DFT results

[vdW-DF3-opt1] cubic AuNiTe (space group F4̄3m, cubic): density of states within about 0.2 eV of the Fermi level = 0.526 states/eV per atom, mean Fermi velocity = 6.110 10⁵ m/s, shear modulus (Hill average) = 11.50 GPa, Young's modulus (Hill average) = 33.38 GPa, elastic constant C11 = 137.1 GPa, elastic constant C12 = 104.0 GPa
[BLYP] monoclinic SnPb₂MgSe₂S₂ (space group P2/m, monoclinic): formation energy = -0.70 eV/atom
[r2SCAN+D3(BJ)] triclinic H₂InI₅ (space group P1, triclinic): calculated band gap = 2.66 eV
[r2SCAN+D3(BJ)-ATM] monoclinic ordered NbS₁.₂₅Se₀.₇₅ (space group Cm, monoclinic): density of states within about 0.4 eV of the Fermi level = 0.639 states/eV per atom